{"compound": "Ti3Ru", "space_group": "Fm-3m", "method": "BEEF-vdW", "ΔE relative to Immm [meV per atom]": 109.2}
{"compound": "α-nitrogen (N)", "method": "rev-vdW-DF2", "ΔE relative to Immm [meV per atom]": -2.63}
{"compound": "gallium monoxide (GaO)", "space_group": "P6_3mc, no. 186", "method": "GFN1-xTB (tight binding)", "ΔE relative to Immm [meV per atom]": 572.2}
{"compound": "calcium peroxide (CaO2)", "space_group": "C2/c, no. 15", "method": "AM05", "ΔE relative to Immm [meV per atom]": -17.60}